Simulation summary

Q: What does rev-vdW-DF2 give for an ordered monolayer of the phosphonic acid C6H7O3P (R-PO(OH)2 → RPO3H* + H*, R = phenyl, H* on a surface anion) on bare (10-10)-oriented GaN surface (2.43 molecules per nm², 2 per cell) (remark: not checked against measurements; protons moved, so the layer isn't quite the equation's product)?
A: The reaction energy per molecule (from the uncoated surface and the gas, negative if favourable) is -5.27 eV and the reaction energy per area (from the uncoated surface and the gas, negative if favourable) is -12.8 eV/nm².

Task: estimate the r²SCAN result for ZnO (space group P6_3mc, no. 186) (wurtzite structure, in compression along [0001], other stresses relaxed).
Answer: transverse strain (perpendicular to the load and to [2-1-10], at 0.8% compressive strain) 0.3 %, transverse strain (perpendicular to the load and to [2-1-10], at 2% compressive strain) 0.7 %, transverse strain (perpendicular to the load and to [2-1-10], at 4% compressive strain) 1.4 %, transverse strain (perpendicular to the load and to [2-1-10], at 6% compressive strain) 2.1 %, transverse strain (perpendicular to the load and to [2-1-10], at 8% compressive strain) 2.9 % and transverse strain (perpendicular to the load and to [2-1-10], at 8.8% compressive strain) 3.2 %

Q: What does HSE06 on r2SCAN geometries give for MgZnO2 (Pmc21) with Hf on 12.5% of the Mg sites (2.6×10²¹ cm⁻³) (ordered alloy, periodic array of neutral dopants, at the undoped r2SCAN lattice, site symmetry m, no spin-orbit coupling) (remark: not checked against measurements; the host is distorted throughout the cell; the conduction band edge is ill-defined)?
A: The shift on doping of the lowest level into which the conduction band edge splits is -1.137 eV, the spectral weight of the lowest level into which the conduction band edge splits is 70 %, the shift on doping of the second-lowest level into which the conduction band edge splits is 1.381 eV and the spectral weight of the second-lowest level into which the conduction band edge splits is 25 %.

Q: What does HSE06-D3(BJ)//r2SCAN+rVV10 give for the ligand transfer O* + PCl3 → O-PCl2* + Cl*, which hands Cl to a top Al atom (originally bonded to 3 O) on bare a-Al2O3 (1.11 nm² cell) (remark: not checked against measurements; one patch of a glass that a learned potential made)?
A: The adsorption energy before reaction (negative if bound) is -0.86 eV, the reaction energy (from the separated reactants to the product) is -2.40 eV and the reaction energy (from the separated reactants to the product, at the best site found) is -2.68 eV.